Computed values

wurtzite MgS (space group P63mc)
functional: optB86b-vdW
calculated smallest direct gap: 3.449 eV